Computed values

Within DFT (r2SCAN), Pd₅Au₂Zn₂ (space group C2/m) is found to have a plasma frequency of 5.06 eV, an rms electron group velocity at EF of 6.64 ×10⁵ m/s, a ρλ of 13.6 ×10⁻¹⁶ Ω m², a plasma frequency along the direction where it is lowest of 4.58 eV, a largest intraband plasma frequency of 5.59 eV and a resistivity–mean free path product along the best axis of 11.4 ×10⁻¹⁶ Ω m².
Zr₆Co₅Ir (space group Cmmm) was studied in DFT (r2SCAN), where its enthalpy of formation equals -0.44 eV atom⁻¹.
Within r2SCAN+rVV10, Ba4Te3 (space group R-3m) is found to have a 5p orbital population per Ba atom (occupied states) of 6.0, an occupied Ba 5p band centre relative to EF of -14.78 eV, a 5s orbital population per Te atom (occupied states) of 1.9, an occupied Te 5s band centre relative to EF of -11.49 eV, a 5p orbital population per Te atom (occupied states) of 5.4 and an occupied Te 5p band centre relative to EF of -3.20 eV.
Mo₂TeSe₃ (space group P-6m2) was studied in r2SCAN+rVV10, where its stiffness coefficient c11 equals 171 GPa, its stiffness coefficient c12 equals 41.8 GPa, its stiffness coefficient c13 equals 11.5 GPa, its stiffness coefficient c33 equals 47.2 GPa and its stiffness coefficient c44 equals 16.0 GPa.
YZrGe (space group P4/nmm) was studied in DFT (r2SCAN), where its stiffness coefficient c11 equals 136 GPa, its stiffness coefficient c12 equals 73.4 GPa, its stiffness coefficient c13 equals 46.5 GPa, its stiffness coefficient c33 equals 178 GPa, its stiffness coefficient c44 equals 54.0 GPa and its stiffness coefficient c66 equals 46.5 GPa.
Ni2Si (space group Cmcm) was studied in DFT (r2SCAN), where its stiffness coefficient c11 equals 291 GPa, its stiffness coefficient c12 equals 180 GPa, its stiffness coefficient c13 equals 194 GPa, its stiffness coefficient c22 equals 306 GPa, its stiffness coefficient c23 equals 170 GPa and its stiffness coefficient c33 equals 312 GPa.
WP (space group P-6m2) was studied in DFT (r2SCAN), where its minimum tungsten–phosphorus bond distance d_min equals 2.46 Å.
Cs2Au2ZrTe4 (space group C222) was studied in r2SCAN+rVV10, where its compression modulus equals 27 GPa.